Computed values

silver iridium oxide (AgIr3O8) (#71), (101) face by r²SCAN -> surface energy γ 1.11 J/m2
(100)-oriented Pt5P5HS5Cl2 surface (#7) by r²SCAN -> surface energy γ 0.06 J/m2
K (P63/mmc), (110) surface by r²SCAN -> surface energy γ 0.12 J/m2 [experiment: K (bcc, Im-3m): mean surface energy 0.149 J/m²]
(11-21)-oriented Co3Mn3Ge2P surface (#189) by r²SCAN -> surface energy γ 1.36 J/m2
Sc-Co-Rh compound Sc8Co7Rh (#221), (110) face, ISPIN = 1 by LDA -> surface energy γ 2.04 J/m2
(0001)-oriented ordered Na2SnSbI0.5Br0.5 surface (#160) by r²SCAN+rVV10 (remark: may be polar) -> surface energy γ 0.73 J/m2
copper indium hafnium selenide (CuInHfSe3) (#63), (010) face by r²SCAN+rVV10 (remark: may be polar) -> surface energy γ 0.52 J/m2
(11-23)-oriented ordered CoFe2Te0.5Se2.5 surface (#187) by r²SCAN -> surface energy γ 0.48 J/m2